First-principles data

Compound & Symmetry & System & Theory & Remark & Result \\
\hline
NiPd$_4$Mg$_5$ & No. 123 & platinum substitutional on palladium (next to 8 Mg, 1 Ni and 5 Pd), 1-in-16 replacement & PBEsol & - & substitution energy -0.3 eV \\
SnGeTe3 & Ima2 & (010) surface, 18.9 Å film & r²SCAN & doubtful & work function 4.5 eV \\
AgP2F12 & P-1 & sheet, 2 layers & rVV10 & doubtful: the average over energy may be far from the value at the Fermi level itself, and can even change the other way & density of states within about 0.2 eV of the Fermi level 0.370 states/eV per atom \\
Os$_2$LaB$_2$ & No. 70 & phosphorus substitutional on boron, 1-in-12 replacement & r²SCAN & - & lattice constant a 6.552 Å; lattice constant b 9.254 Å; lattice constant c 10.34 Å; mean distance from the doped site to its 4 nearest neighbours 2.241 Å; change in volume per atom 1.863 % \\
AgAuCl4 & - & Pb substituting for Ag in a sheet, 1 in 6 & PBEsol & - & work function 5.8 eV \\
CePdIn4 & Cmcm & (110) surface, 4.4 Å film & BEEF-vdW & - & work function 4.0 eV \\
Bi$_3$Y$_4$ & No. 220 & neutral yttrium antisite on the bismuth site, Y-rich limit, 28-atom supercell & PBEsol & - & formation energy 1.5 eV \\
TeSe$_2$ & No. 5 & neutral selenium monovacancy, 24-atom supercell & r2SCAN+D3(BJ) & - & mean outward shift of the defect site's first shell of neighbours -0.091 Å; largest shift of a host atom 0.936 Å \\
Cr$_6$ScGe$_6$ & No. 191 & - & r²SCAN & - & density of states within about 0.4 eV of the Fermi level 0.684 states/eV per atom \\
ordered MgGe$_{0.5}$Si$_{0.5}$N$_2$ & No. 31 & - & PBEsol & - & calculated smallest direct gap 2.436 eV \\
Hf$_8$C$_4$N & No. 166 & - & PBEsol & - & formation energy -1.0 eV per atom \\
ordered LaIr$_2$Si$_{1.75}$Ge$_{0.25}$ & No. 121 & - & PET-MAD-S 1.6 (machine-learned potential) & - & bulk modulus 138 GPa \\
CdZnO2 & Pna21 & (100) surface, 11.8 Å film & HSE06 & - & mean distance to the nearest neighbour 1.978 Å; distance between the film's outermost nuclei 9.975 Å; shortest distance between two atoms 1.845 Å \\
Ag$_5$Pt & No. 123 & neutral silver monovacancy (site 3 of 3), 24-atom supercell & r²SCAN & - & density of states within about 0.4 eV of the Fermi level 0.356 states/eV per atom \\
Al$_4$Ni$_2$Co$_3$Ru$_3$ & No. 10 & - & r²SCAN & - & calculated band gap 0.0 eV \\
Ga$_2$Al$_2$Se$_3$S$_2$ & No. 8 & - & HSE06 & - & calculated band gap 0.0 eV \\
MoZr$_3$N$_6$ & No. 36 & - & HSE06 & - & volume 12 Å³ per atom \\
BaNCOI & No. 62 & arsenic substitutional on carbon, 1-in-8 replacement & HSE06 & - & lattice constant a 8.647 Å; lattice constant b 4.670 Å; lattice constant c 12.18 Å; mean distance from the doped site to its 2 nearest neighbours 1.690 Å; change in volume per atom 1.890 % \\
Al$_2$ZnSc$_2$ & No. 127 & (100) face, 9.8 Å thick layer & r²SCAN & - & mean distance to the nearest neighbour 2.695 Å; distance between the film's outermost nuclei 8.801 Å; shortest distance between two atoms 2.522 Å \\
L10 FeNi & No. 123 & germanium substitutional on nickel, 12.5% Ge doping & r²SCAN & - & density of states within about 0.4 eV of the Fermi level 0.570 states/eV per atom; spin polarisation near the Fermi level -46.96 %; net spin moment of the cell 27.07 μB; largest spin moment on one atom 2.916 μB \\
Ir$_2$CaBa$_3$O$_9$ & No. 164 & - & PBEsol & - & density of states within about 0.4 eV of the Fermi level 0.507 states/eV per atom; spin polarisation near the Fermi level 3.76 %; largest spin moment on one atom 0.645 μB \\
AlInO$_3$ & No. 62 & (100) face, 7.9 Å thick layer & HSE06 & - & calculated band gap 3.2 eV \\
InAu$_6$Cr & No. 123 & neutral gold antisite on the indium site, 32-atom supercell & HSE12s & not the ground state & density of states within about 0.4 eV of the Fermi level 0.285 states/eV per atom; spin polarisation near the Fermi level 1.05 %; net spin moment of the cell 18.25 μB; largest spin moment on one atom 4.253 μB \\
MgZn3W4N8 & C2/m & - & PBEsol & doubtful & mean electron effective mass 0.50 electron masses \\